Relaxed structures from a DFT study of these cases:
- a regular Si-Si bond with added H and F near the interface of SiO2 on Si0.75Ge0.25(001) strained to Si
- a regular Si-Si bond near the interface of SiO2 on Si0.75Ge0.25(001) strained to Si

They can include metastable forms and reference structures, such as a clean host or a free molecule. Learned potentials proposed many of the starting structures, and made any amorphous part.

A periodic cell (FGe20H7O69Si113, charge +2), relaxed in HSE06:
210
Lattice="10.8886 0 0 0 10.8886 0 0.5327 0.1803 30.2467" pbc="T T T"
O 2.838 8.202 0.184
O 8.337 2.727 0.287
Si 1.684 7.108 0.616
Si 3.954 9.325 0.649
Si 1.288 1.265 0.705
Si 4.406 4.112 0.65
Si 7.266 1.576 0.78
Si 7.467 7.379 0.782
Si 9.161 9.094 0.759
Si 9.452 3.785 0.879
Si 2.834 5.425 1.859
Si 2.833 0.041 1.975
Si 8.325 5.53 1.988
Si 0.11 8.202 1.974
Si 5.598 8.21 1.951
Si 5.683 2.763 2.057
Si 8.313 10.852 2.091
Si 0.074 2.605 2.183
Si 4.219 1.406 3.321
Si 1.518 4.079 3.313
Si 4.218 6.787 3.257
Si 1.479 9.558 3.338
Si 6.998 4.154 3.391
Si 9.711 6.813 3.375
Si 6.869 9.562 3.399
Si 9.63 1.279 3.512
Si 2.883 8.183 4.637
Si 2.891 2.772 4.697
Ge 0.152 5.416 4.745
Ge 5.541 5.455 4.731
Si 8.312 8.201 4.692
Ge 5.519 0.03 4.773
Si 8.323 2.764 4.755
Ge 0.136 10.823 4.832
Ge 1.531 1.408 6.124
Ge 6.941 1.423 6.149
Si 4.201 4.091 6.139
Ge 1.546 6.846 6.105
Ge 6.954 6.853 6.114
Si 4.162 9.51 6.115
Si 9.668 4.068 6.151
Si 9.616 9.486 6.173
Si 0.133 2.737 7.52
Si 5.562 2.774 7.519
Si 8.311 5.444 7.48
Si 2.878 5.462 7.509
Si 5.552 8.207 7.488
Si 11.014 8.166 7.501
Si 2.857 10.887 7.498
Si 8.3 10.901 7.513
Si 4.196 1.397 8.828
Si 1.52 4.082 8.844
Si 9.652 6.806 8.834
Si 1.485 9.534 8.844
Si 6.92 9.549 8.847
Si 9.645 1.387 8.873
Si 6.961 4.105 8.86
Si 4.212 6.853 8.865
Si 2.888 2.755 10.212
Si 8.315 2.769 10.24
Ge 11.003 5.413 10.208
Ge 5.577 5.463 10.238
Si 2.86 8.226 10.221
Si 8.299 8.183 10.162
Ge 5.534 10.924 10.221
Ge 11.003 10.882 10.248
Ge 1.544 1.393 11.627
Ge 6.902 1.435 11.641
Si 4.216 4.088 11.624
Ge 1.511 6.814 11.591
Ge 6.98 6.859 11.636
Si 9.597 9.492 11.583
Si 4.162 9.596 11.633
Si 9.673 4.076 11.65
Si 10.941 8.124 12.925
Si 5.56 8.269 12.933
Si 8.26 10.865 12.927
Si 11.07 2.751 13.001
Si 2.884 5.44 12.977
Si 8.344 5.45 13.009
Si 5.527 2.794 13.074
Si 2.862 10.938 13.091
Si 9.638 1.336 14.21
Si 4.203 6.928 14.245
Si 1.408 9.454 14.246
Si 6.851 9.613 14.346
Si 1.562 4.096 14.371
Si 6.992 4.124 14.373
Si 9.672 6.8 14.397
Si 4.181 1.47 14.509
Si 10.806 10.691 15.524
Si 8.354 2.662 15.627
Ge 5.685 5.672 15.642
Si 2.775 8.167 15.632
Si 8.327 8.291 15.63
Ge 11.102 5.458 15.773
Ge 5.591 0.115 15.87
Si 3.036 3.03 15.911
O 1.055 0.791 16.414
H 1.856 0.311 16.738
Si 10.016 3.682 16.897
Ge 6.57 7.491 16.908
Si 3.914 9.687 16.965
Si 4.218 4.639 17.086
Si 1.818 6.608 17.103
Si 9.358 9.753 17.096
Si 7.313 1.232 17.152
O 2.285 2.604 17.38
Si 0.747 2.121 17.498
O 3.036 5.645 17.621
H 2.949 10.637 17.629
O 8.353 10.936 17.63
H 9.578 4.008 18.268
O 5.099 4.096 18.334
O 6.903 2.172 18.416
O 1.119 7.277 18.401
O 9.945 8.92 18.365
Si 5.208 8.685 18.566
O 11.19 1.302 18.796
Si 6.372 3.521 19.147
O 7.558 4.653 19.238
Si 10.672 7.713 19.187
O 9.697 6.401 19.299
F 7.345 7.185 19.371
O 5.911 9.924 19.354
O 4.685 7.612 19.656
Si 8.254 5.966 19.884
Si 10.969 1.34 20.415
O 5.878 3.145 20.612
O 11.109 8.265 20.626
O 9.391 1.304 20.784
O 0.751 2.717 20.861
Si 5.703 10.444 20.896
O 4.684 0.8 20.961
O 0.755 10.875 21.001
O 3.317 2.993 21.245
Si 4.706 7.662 21.299
O 7.111 10.962 21.431
Si 4.759 2.341 21.471
O 8.254 5.966 21.474
O 1.712 5.038 21.643
Si 10.978 9.53 21.634
O 5.106 9.18 21.713
Si 1.858 3.42 21.807
O 3.213 7.286 21.754
O 9.396 9.8 21.835
Si 8.627 0.333 21.851
O 5.781 6.629 21.906
Si 7.099 6.023 22.63
Si 2.448 6.13 22.586
O 5.248 2.427 23.001
O 0.785 9.207 23.035
O 6.883 4.512 23.119
O 8.687 0.999 23.3
O 1.555 2.869 23.281
O 3.58 5.303 23.388
O 1.425 6.768 23.642
O 7.558 6.978 23.836
Si 6.12 3.377 23.982
H 1.879 3.309 24.073
Si 0.655 8.077 24.19
O 10.003 7.693 24.404
Si 8.094 1.161 24.792
O 7.136 2.459 24.814
O 5.164 4.128 25.032
Si 3.881 5.087 24.956
Si 8.616 7.214 25.049
O 7.26 10.711 25.171
O 2.588 4.296 25.53
O 4.13 6.519 25.627
O 1.286 8.613 25.553
O 9.344 1.43 25.769
O 8.806 5.796 25.806
O 5.522 8.769 25.996
H 2.805 10.578 26.038
O 8.074 8.363 26.054
Si 6.946 9.519 26.229
O 0.751 2.678 26.439
Si 4.582 7.644 26.702
Si 2.138 9.431 26.663
Si 10.154 2.219 26.918
Si 2.012 3.583 26.867
O 9.355 3.588 27.277
Si 9.003 5.173 27.288
O 3.262 8.399 27.253
O 3.17 2.668 27.507
O 5.348 4.176 27.704
O 6.937 10.21 27.693
O 1.129 9.967 27.809
O 1.645 4.76 27.892
O 5.407 6.85 27.853
O 5.374 1.471 28.01
O 10.212 6.016 27.98
O 10.344 1.161 28.13
O 7.634 5.397 28.101
Si 4.585 2.855 28.258
Si 6.056 5.465 28.393
Si 6.16 0.262 28.752
Si 0.607 5.537 28.842
Si 11.032 10.748 28.822
O 9.934 9.714 29.424
O 1.413 6.75 29.534
H 7.722 7.328 29.595
O 5.116 10.222 29.569
O 7.23 0.963 29.726
O 4.375 3.164 29.839
H 2.348 2.361 29.939
O 10.944 4.489 29.925
O 5.808 5.364 29.995
O 0.941 0.326 30.144

A periodic cell (FGe20H7O69Si113, charge +1, net moment 1 μB), relaxed in HSE06:
210
Lattice="10.8886 0 0 0 10.8886 0 0.5327 0.1803 30.2467" pbc="T T T"
O 2.83 8.215 0.174
O 8.323 2.74 0.277
Si 4.396 4.1 0.648
Si 1.68 7.116 0.606
Si 3.948 9.336 0.643
Si 1.28 1.272 0.691
Si 7.261 1.579 0.77
Si 7.456 7.389 0.781
Si 9.159 9.091 0.761
Si 9.43 3.8 0.885
Si 2.826 5.432 1.843
Si 5.589 8.226 1.947
Si 2.829 0.058 1.962
Si 8.308 5.544 1.991
Si 0.108 8.206 1.971
Si 5.676 2.761 2.052
Si 8.311 10.863 2.078
Si 0.065 2.618 2.166
Si 4.204 6.802 3.242
Si 4.209 1.419 3.317
Si 1.504 4.097 3.298
Si 1.473 9.577 3.324
Si 6.979 4.168 3.383
Si 9.7 6.829 3.372
Si 6.862 9.584 3.388
Si 9.618 1.302 3.497
Si 2.876 8.205 4.624
Si 2.88 2.796 4.681
Si 8.314 2.789 4.742
Ge 0.145 5.436 4.739
Ge 5.526 5.478 4.716
Si 8.306 8.23 4.682
Ge 5.514 0.051 4.767
Ge 0.131 10.853 4.806
Ge 1.515 1.439 6.105
Ge 6.931 1.455 6.138
Si 4.183 4.121 6.122
Si 9.653 4.098 6.142
Ge 1.534 6.878 6.093
Ge 6.937 6.884 6.091
Si 4.155 9.534 6.105
Si 9.615 9.529 6.151
Si 8.304 0.053 7.496
Si 5.55 2.813 7.5
Si 11.012 2.77 7.504
Si 2.87 5.497 7.495
Si 8.294 5.488 7.459
Si 5.55 8.235 7.479
Si 11.009 8.216 7.479
Si 2.842 10.92 7.473
Si 4.179 1.432 8.793
Si 1.499 4.127 8.824
Si 6.939 4.158 8.837
Si 9.627 6.874 8.797
Si 1.485 9.571 8.835
Si 6.935 9.58 8.821
Si 9.638 1.432 8.867
Si 4.205 6.884 8.854
Ge 5.536 0.067 10.155
Si 2.877 2.797 10.177
Si 8.3 2.837 10.21
Ge 5.568 5.509 10.242
Ge 10.98 5.498 10.153
Si 8.297 8.228 10.175
Si 2.864 8.261 10.212
Ge 10.99 10.911 10.235
Ge 1.536 1.437 11.589
Ge 6.873 1.489 11.563
Si 4.184 4.13 11.605
Si 9.626 4.21 11.596
Ge 1.476 6.865 11.567
Si 9.6 9.538 11.607
Si 4.22 9.616 11.59
Ge 6.959 6.918 11.654
Si 11.062 2.899 12.864
Si 2.858 5.507 12.947
Si 8.217 10.954 12.872
Si 2.945 0.1 12.989
Si 5.529 2.834 13.019
Si 10.978 8.186 12.969
Si 5.575 8.325 12.994
Si 8.319 5.542 13.057
Si 9.589 1.558 14.02
Si 1.6 9.507 14.192
Si 1.523 4.147 14.317
Si 4.184 6.931 14.254
Si 4.217 1.484 14.439
Si 6.914 4.176 14.366
Si 6.907 9.694 14.387
Si 9.653 6.894 14.476
H 9.689 9.68 14.79
Si 10.735 10.719 14.996
Si 8.264 2.678 15.577
Ge 5.509 5.591 15.682
Si 2.777 8.153 15.679
Si 2.787 2.784 15.792
Ge 11.002 5.376 15.784
Si 8.292 8.384 15.77
Ge 5.511 0.096 15.891
O 1.757 1.727 16.619
O 10.56 10.921 16.733
Si 9.916 3.554 16.928
Si 7.188 1.298 17.143
Si 3.962 4.464 17.103
Si 1.68 6.581 17.08
Ge 6.709 7.199 17.073
Si 3.917 9.615 17.067
Si 0.311 1.603 17.335
Si 9.24 9.876 17.365
O 2.828 5.54 17.619
O 8.212 0.163 17.79
H 2.946 10.513 17.752
O 6.837 2.349 18.338
H 9.467 3.92 18.29
O 0.964 7.311 18.348
O 4.87 4.062 18.396
Si 5.302 8.508 18.544
O 9.858 9.044 18.599
O 0.354 1.177 18.865
Si 6.235 3.621 19.145
O 7.329 4.847 19.258
O 9.587 6.443 19.348
Si 10.594 7.729 19.257
O 5.941 9.799 19.346
O 4.682 7.507 19.678
F 7.376 7.434 19.887
Si 8.152 6.046 19.993
Si 10.991 1.255 20.46
O 5.845 3.142 20.619
O 11.127 8.197 20.701
O 9.406 1.207 20.798
O 4.74 0.733 20.919
O 0.74 2.644 20.915
Si 5.727 10.343 20.865
O 0.783 10.815 21.096
O 3.309 2.877 21.285
Si 4.712 7.588 21.306
O 7.132 10.851 21.433
Si 4.775 2.26 21.464
O 8.253 5.783 21.569
O 1.735 4.96 21.661
O 5.108 9.109 21.717
Si 11.004 9.466 21.708
Si 1.861 3.341 21.84
O 3.213 7.229 21.784
Si 8.632 0.259 21.872
O 9.426 9.741 21.936
O 5.763 6.546 21.96
Si 2.459 6.063 22.598
Si 7.076 5.938 22.688
O 5.275 2.317 22.996
O 0.816 9.133 23.108
O 6.828 4.455 23.239
O 8.656 0.986 23.298
O 1.562 2.821 23.329
O 3.595 5.242 23.405
O 1.43 6.676 23.669
O 7.536 6.93 23.87
Si 6.075 3.273 24.029
H 1.846 3.306 24.109
Si 0.659 7.977 24.229
O 10.001 7.605 24.422
Si 8.096 1.113 24.801
O 7.098 2.375 24.88
Si 3.868 5.024 24.972
O 5.065 3.962 25.074
Si 8.607 7.15 25.066
O 7.304 10.636 25.175
O 2.528 4.323 25.554
O 4.191 6.446 25.64
O 1.266 8.485 25.618
O 9.357 1.4 25.763
O 8.78 5.723 25.815
O 5.541 8.727 25.999
H 2.788 10.479 25.995
O 8.089 8.298 26.091
Si 6.969 9.465 26.243
O 0.757 2.652 26.463
Si 4.613 7.593 26.703
Si 2.142 9.348 26.672
Si 10.159 2.18 26.921
Si 2.011 3.567 26.887
O 9.357 3.542 27.301
Si 9.015 5.128 27.298
O 3.287 8.336 27.255
O 3.2 2.66 27.479
O 5.391 4.159 27.71
O 6.946 10.18 27.696
O 1.164 9.926 27.826
O 10.243 5.987 27.936
O 5.451 6.829 27.864
O 5.389 1.457 27.995
O 1.668 4.714 27.952
O 10.353 1.111 28.122
Si 4.606 2.844 28.246
O 7.672 5.368 28.151
Si 6.09 5.445 28.413
Si 6.169 0.248 28.742
Si 0.614 5.535 28.845
Si 11.05 10.71 28.822
O 9.947 9.682 29.419
O 1.411 6.764 29.517
H 7.714 7.344 29.592
O 5.115 10.222 29.558
O 7.236 0.958 29.714
O 4.375 3.155 29.824
H 2.326 2.358 29.907
O 10.917 4.523 29.939
O 5.815 5.351 30.009
O 0.946 0.31 30.144

A periodic cell (FGe20H7O69Si113, charge +1, net moment 1 μB), relaxed in HSE06:
210
Lattice="10.8886 0 0 0 10.8886 0 0.5327 0.1803 30.2467" pbc="T T T"
O 2.842 8.21 0.185
O 8.334 2.735 0.285
Si 4.405 4.106 0.644
Si 1.694 7.112 0.621
Si 1.287 1.265 0.699
Si 3.959 9.332 0.653
Si 7.267 1.577 0.774
Si 7.465 7.385 0.786
Si 9.167 9.09 0.762
Si 9.445 3.788 0.898
Si 2.838 5.427 1.857
Si 2.833 0.05 1.974
Si 8.317 5.537 1.998
Si 0.114 8.202 1.978
Si 5.598 8.217 1.957
Si 5.679 2.761 2.054
Si 8.314 10.856 2.084
Si 0.07 2.6 2.185
Si 4.213 1.416 3.326
Si 1.512 4.086 3.309
Si 4.212 6.796 3.259
Si 1.476 9.569 3.339
Si 6.985 4.161 3.392
Si 9.706 6.823 3.381
Si 6.868 9.576 3.399
Si 9.62 1.286 3.515
Si 2.878 8.195 4.639
Si 2.885 2.787 4.698
Ge 0.15 5.427 4.747
Ge 5.533 5.468 4.733
Si 8.309 8.219 4.694
Ge 5.517 0.044 4.776
Si 8.315 2.777 4.756
Ge 0.131 10.836 4.831
Ge 1.517 1.429 6.122
Si 4.188 4.112 6.142
Ge 1.538 6.864 6.109
Ge 6.943 6.875 6.111
Si 4.156 9.528 6.116
Ge 6.931 1.444 6.155
Si 9.658 4.087 6.152
Si 9.611 9.507 6.177
Si 5.551 2.799 7.523
Si 11.013 2.762 7.522
Si 2.872 5.486 7.517
Si 8.299 5.47 7.475
Si 5.546 8.227 7.492
Si 11.006 8.187 7.505
Si 2.845 10.91 7.491
Si 8.299 10.927 7.516
Si 4.175 1.424 8.822
Si 1.508 4.11 8.85
Si 9.636 6.83 8.832
Si 1.478 9.56 8.845
Si 6.918 9.573 8.844
Si 9.635 1.422 8.881
Si 6.946 4.142 8.858
Si 4.205 6.878 8.874
Ge 5.524 0.065 10.197
Si 2.879 2.787 10.218
Si 8.3 2.816 10.239
Ge 10.986 5.446 10.208
Si 8.29 8.207 10.169
Si 2.853 8.256 10.226
Ge 11 10.914 10.247
Ge 5.568 5.492 10.255
Ge 1.531 1.43 11.634
Ge 6.862 1.494 11.607
Si 4.197 4.121 11.64
Ge 1.489 6.847 11.588
Si 9.589 9.533 11.578
Si 4.173 9.629 11.622
Si 9.652 4.125 11.663
Ge 6.967 6.899 11.655
Si 10.941 8.176 12.929
Si 8.194 10.902 12.866
Si 11.047 2.788 13.005
Si 2.852 5.478 12.981
Si 8.332 5.504 13.043
Si 5.54 8.304 12.956
Si 2.9 0.104 13.072
Si 5.514 2.827 13.091
Si 9.525 1.387 14.15
Si 1.492 9.466 14.21
Si 4.187 6.936 14.253
Si 6.843 9.685 14.335
Si 1.544 4.122 14.389
Si 6.96 4.171 14.397
Si 9.676 6.875 14.421
Si 4.174 1.512 14.548
Si 11.026 10.955 15.302
Si 8.361 2.734 15.644
Ge 5.662 5.729 15.649
Si 8.251 8.338 15.604
Si 2.812 8.214 15.662
Ge 11.074 5.484 15.783
Ge 5.572 0.13 15.9
Si 3.003 3.053 15.959
O 1.014 1.051 16.22
H 10.516 10.149 16.607
Si 10.023 3.716 16.957
Si 7.288 1.31 17.142
Si 4.19 4.689 17.09
Si 1.785 6.658 17.088
Ge 6.804 7.257 17.093
Si 3.967 9.662 17.055
Si 9.139 9.66 17.251
Si 0.76 2.102 17.448
O 2.27 2.697 17.441
O 8.359 0.13 17.643
O 3.006 5.707 17.624
H 3.01 10.567 17.753
H 9.465 4.107 18.263
O 6.905 2.274 18.404
O 5.047 4.152 18.365
O 1.026 7.332 18.362
Si 5.356 8.557 18.535
O 9.763 8.88 18.512
O 11.196 1.231 18.733
Si 6.331 3.595 19.165
Si 10.624 7.689 19.248
O 7.463 4.775 19.318
O 5.999 9.843 19.338
O 9.696 6.361 19.422
O 4.767 7.538 19.666
F 7.461 7.37 19.872
Si 8.247 5.994 20.045
Si 10.995 1.31 20.344
O 5.857 3.143 20.622
O 11.132 8.258 20.66
O 9.425 1.284 20.762
O 0.774 2.697 20.783
O 4.734 0.744 20.917
Si 5.759 10.385 20.858
O 0.787 10.868 20.989
O 3.319 2.905 21.288
Si 4.773 7.612 21.295
O 7.149 10.937 21.415
Si 4.777 2.273 21.46
O 1.76 5.01 21.596
O 8.309 5.782 21.63
Si 11.016 9.538 21.648
O 5.171 9.133 21.707
Si 8.655 0.338 21.844
Si 1.852 3.387 21.767
O 3.267 7.258 21.751
O 9.442 9.816 21.889
O 5.811 6.568 21.962
Si 2.477 6.103 22.551
Si 7.105 5.95 22.715
O 5.274 2.327 22.994
O 0.825 9.209 23.053
O 1.465 2.88 23.243
O 8.67 1.039 23.285
O 6.829 4.469 23.257
O 3.58 5.268 23.389
O 1.431 6.742 23.591
O 7.556 6.943 23.899
H 1.767 3.335 24.034
Si 6.066 3.283 24.031
Si 0.677 8.046 24.171
O 10.022 7.675 24.401
Si 8.098 1.131 24.789
O 7.083 2.381 24.885
Si 3.851 5.04 24.955
O 5.044 3.975 25.063
Si 8.649 7.187 25.071
O 7.318 10.644 25.155
O 2.511 4.334 25.534
O 4.179 6.459 25.63
O 1.313 8.545 25.55
O 9.35 1.417 25.763
O 8.859 5.764 25.818
O 5.56 8.726 25.988
H 2.811 10.535 26.021
O 8.116 8.323 26.1
Si 6.981 9.479 26.232
O 0.759 2.65 26.45
Si 4.614 7.605 26.69
Si 2.155 9.384 26.651
Si 10.16 2.191 26.919
Si 2.006 3.574 26.87
O 3.293 8.363 27.236
O 9.373 3.562 27.302
Si 9.032 5.151 27.302
O 3.197 2.674 27.469
O 5.393 4.16 27.703
O 6.942 10.2 27.684
O 1.147 9.926 27.799
O 1.653 4.719 27.935
O 5.434 6.833 27.86
O 5.377 1.459 28.005
O 10.235 6.001 27.993
O 10.352 1.12 28.12
O 7.665 5.387 28.114
Si 4.6 2.852 28.242
Si 6.087 5.452 28.4
Si 6.17 0.254 28.744
Si 11.054 10.716 28.812
Si 0.624 5.528 28.865
O 9.954 9.691 29.423
O 1.433 6.75 29.533
H 7.717 7.338 29.599
O 5.129 10.218 29.569
O 7.241 0.964 29.713
O 4.371 3.169 29.82
H 2.341 2.37 29.937
O 10.95 4.503 29.961
O 5.825 5.352 30
O 0.968 0.312 30.124

A periodic cell (FGe20H7O69Si113), relaxed in HSE06:
210
Lattice="10.8886 0 0 0 10.8886 0 0.5327 0.1803 30.2467" pbc="T T T"
O 2.817 8.181 0.185
O 8.326 2.7 0.278
Si 1.66 7.089 0.62
Si 1.276 1.255 0.74
Si 4.4 4.112 0.67
Si 9.134 9.088 0.74
Si 3.932 9.306 0.651
Si 7.245 1.564 0.785
Si 7.45 7.359 0.762
Si 9.445 3.766 0.852
Si 2.808 5.404 1.861
Si 5.578 8.178 1.937
Si 8.311 5.503 1.964
Si 0.079 8.18 1.963
Si 2.814 10.896 1.986
Si 5.669 2.746 2.066
Si 8.28 10.824 2.089
Si 0.052 2.598 2.186
Si 4.199 6.755 3.249
Si 4.205 1.37 3.322
Si 1.501 4.051 3.32
Si 1.457 9.516 3.336
Si 6.996 4.122 3.386
Si 9.688 6.775 3.364
Si 6.844 9.519 3.396
Si 9.61 1.247 3.497
Si 2.854 8.132 4.633
Si 2.862 2.72 4.693
Ge 0.121 5.374 4.746
Ge 5.516 5.406 4.712
Si 8.275 8.14 4.686
Si 8.299 2.713 4.75
Ge 0.104 10.778 4.815
Ge 5.491 10.867 4.773
Ge 1.502 1.347 6.116
Ge 6.921 1.363 6.144
Si 4.181 4.035 6.119
Si 9.644 4.005 6.148
Ge 1.522 6.792 6.104
Ge 6.918 6.782 6.112
Si 4.134 9.449 6.112
Si 9.59 9.425 6.147
Si 5.528 2.707 7.501
Si 10.987 2.66 7.514
Si 2.853 5.39 7.493
Si 8.268 5.358 7.476
Si 5.51 8.124 7.486
Si 10.971 8.102 7.485
Si 2.812 10.811 7.488
Si 8.275 10.819 7.496
Si 4.163 1.321 8.795
Si 1.494 4.007 8.82
Si 9.608 6.73 8.808
Si 1.437 9.456 8.839
Si 6.902 9.451 8.822
Si 9.62 1.286 8.865
Si 6.927 4.006 8.864
Si 4.166 6.768 8.873
Si 8.266 2.627 10.232
Si 2.849 2.664 10.182
Ge 10.959 5.334 10.162
Ge 5.546 5.373 10.238
Si 2.777 8.124 10.22
Si 8.266 8.085 10.163
Ge 5.498 10.819 10.153
Ge 10.962 10.783 10.268
Ge 6.87 1.245 11.622
Ge 1.521 1.309 11.619
Si 4.175 3.98 11.596
Si 9.648 3.964 11.576
Ge 1.397 6.725 11.605
Ge 6.948 6.764 11.648
Si 9.564 9.371 11.608
Si 4.122 9.509 11.557
Si 2.813 5.344 12.916
Si 5.476 8.192 12.885
Si 5.496 2.628 12.993
Si 11.018 2.665 12.964
Si 8.338 5.299 12.959
Si 10.856 8.017 13.025
Si 8.183 10.666 12.971
Si 2.866 10.833 13.041
Si 9.588 1.223 14.132
Si 4.138 6.8 14.159
Si 1.445 9.381 14.229
Si 1.52 4.018 14.334
Si 6.941 3.951 14.255
Si 6.795 9.361 14.423
Si 4.199 1.334 14.473
Si 9.531 6.633 14.487
Ge 5.814 5.689 15.411
Si 10.748 10.563 15.398
Si 8.351 2.578 15.559
Si 7.536 7.404 15.6
Si 2.808 8.09 15.623
Si 3.028 2.918 15.816
Ge 11.077 5.346 15.808
H 9.745 9.528 15.782
Ge 5.586 10.861 15.887
O 0.524 0.383 16.694
Si 10.037 3.507 16.877
Si 4.308 4.63 16.942
Si 3.94 9.555 17.042
Si 7.314 1.185 17.11
O 2.21 2.305 17.128
Si 1.832 6.547 17.092
Si 0.679 1.814 17.422
O 3.095 5.584 17.506
H 2.943 10.476 17.647
O 8.418 10.947 17.61
Ge 7.264 7.734 17.939
H 9.525 3.882 18.209
O 5.125 4.071 18.225
O 10.189 8.908 18.291
Si 8.675 9.519 18.339
O 6.903 2.143 18.374
O 1.237 7.162 18.484
Si 5.266 8.705 18.738
O 0.384 1.466 18.958
Si 6.388 3.519 19.062
O 7.562 4.651 19.149
Si 10.781 7.683 19.209
O 9.744 6.419 19.296
Si 8.142 6.14 19.516
O 5.714 10.068 19.554
O 4.695 7.664 19.865
F 8.484 9.811 19.889
Si 10.958 1.366 20.52
O 5.861 3.187 20.54
O 11.084 8.282 20.681
O 9.37 1.268 20.866
O 0.675 2.708 21.138
O 7.91 6.363 21.11
Si 5.62 10.529 21.11
O 0.747 10.88 21.067
O 4.657 0.92 21.222
O 3.301 3.132 21.244
Si 4.755 2.505 21.502
Si 4.594 7.765 21.483
Si 11.002 9.536 21.714
O 7.06 10.939 21.692
O 1.617 5.059 21.784
Si 1.858 3.446 21.922
O 3.087 7.35 21.873
O 4.961 9.284 21.919
Si 8.622 0.324 21.967
O 5.615 6.757 22.214
O 9.478 9.85 22.166
Si 7.105 6.211 22.506
Si 2.38 6.153 22.69
O 5.26 2.746 23.017
O 7.082 4.667 23
O 0.923 9.175 23.053
O 8.688 1.119 23.363
O 1.743 2.869 23.417
O 3.546 5.328 23.442
O 7.757 7.1 23.685
O 1.406 6.743 23.823
Si 6.252 3.63 23.93
H 2.19 3.299 24.151
Si 0.737 8.14 24.272
O 10.087 7.845 24.574
Si 8.055 1.286 24.819
O 7.172 2.64 24.807
O 5.395 4.488 25.001
Si 3.951 5.188 24.985
Si 8.647 7.323 25.014
O 7.16 10.865 25.204
O 2.793 4.229 25.602
O 1.423 8.736 25.584
O 4.009 6.632 25.678
O 9.288 1.473 25.843
O 8.769 5.905 25.803
O 8.016 8.464 25.979
O 5.478 8.835 25.997
Si 6.896 9.609 26.2
H 2.879 10.715 26.19
O 0.753 2.714 26.411
Si 4.556 7.719 26.741
Si 2.194 9.543 26.744
Si 10.157 2.279 26.925
Si 2.022 3.595 26.874
O 9.379 3.669 27.251
Si 8.97 5.24 27.264
O 3.295 8.509 27.373
O 3.086 2.65 27.627
O 5.256 4.186 27.707
O 6.909 10.228 27.697
O 1.588 4.821 27.814
O 5.395 6.871 27.847
O 1.121 10.037 27.848
O 5.336 1.478 28.014
O 10.154 6.077 28.011
O 7.581 5.377 28.066
O 10.361 1.244 28.162
Si 4.538 2.851 28.295
Si 6.009 5.468 28.378
Si 6.126 0.269 28.757
Si 0.567 5.55 28.821
Si 11.003 10.803 28.848
O 9.896 9.754 29.411
O 1.391 6.736 29.534
H 7.702 7.304 29.577
O 5.088 10.223 29.573
O 7.198 0.97 29.725
O 4.38 3.143 29.878
O 10.928 4.459 29.879
H 2.352 2.327 29.963
O 5.779 5.36 29.984
O 0.886 0.338 30.197
